Calculated properties

Calculations on a substitutional N impurity at the O site complexed with a substitutional Mg impurity at the Hf site (N_O–Mg_Hf) in m-HfO₂ (charge 0, spin 1/2, on the O site with 3 Hf at a mean 2.08 Å, about C1 symmetry, nucleus: O with 3 Hf at 2.14 to 2.18 Å and 1 Mg at 2.29 Å, 2.67 Å from the atom with the most spin) with PBEsol on HSE06 geometries yield a ¹⁷O A_iso of -6.74 MHz, a ¹⁷O dipolar hyperfine coupling T (A∥ = a_iso + 2T) of -3.67 MHz and a N↑ − N↓ in the atom's Voronoi cell of 0.023 electrons.
With DD-PBE0 on HSE06 geometries, we obtain for the Cu interstitial complexed with a substitutional La impurity at the Al site (Cuᵢ–La_Al) in α-Al₂O₃ (space group R3̄c) (charge +3, spin 1, about C1 symmetry, nucleus: O with 4 Al at 1.89 to 2.16 Å and 1 Cu at 1.93 Å, 1.93 Å from the atom with the most spin) a ¹⁷O A_iso of -19.4 MHz, a ¹⁷O dipolar hyperfine coupling T (A∥ = a_iso + 2T) of -13.6 MHz, a ¹⁷O quadrupole coupling constant of -2.89 MHz and a N↑ − N↓ in the atom's Voronoi cell of 0.138 electrons.
Calculations on the H interstitial complexed with a substitutional Y impurity at the Zr site (Hᵢ–Y_Zr) in monoclinic ZrO₂ (charge +1, spin 1/2, about C1 symmetry, nucleus: O with 3 Zr at 2.14 to 2.17 Å and 1 O at 2.31 Å, 2.31 Å from the atom with the most spin) with DD-PBE0 on HSE06 geometries (remark: a lower, rearranged state exists) yield a ¹⁷O A_iso of -53.5 MHz, a ¹⁷O dipolar hyperfine coupling T (A∥ = a_iso + 2T) of -68.7 MHz, a ¹⁷O quadrupole coupling constant of -7.14 MHz and a N↑ − N↓ in the atom's Voronoi cell of 0.433 electrons.